CoPtTe4 (cobalt platinum telluride) (P2/m) by r²SCAN+rVV10 => exfoliation energy per unit area 37.3 meV/Å², exfoliation energy 165 meV/atom, single-layer electronic density of states at the Fermi energy 0.31 per eV per atom, work function of the layer 5.10 eV, layer thickness between outermost atomic planes 2.94 Å
ZrTaTe4 (zirconium tantalum telluride) (C2/m) by r²SCAN+rVV10 => exfoliation energy per unit area 22.7 meV/Å², exfoliation energy 96 meV/atom, E_exf (lower-energy stacking) 23.1 meV/Å², single-layer electronic density of states at the Fermi energy 0.46 per eV per atom, work function of the layer 4.65 eV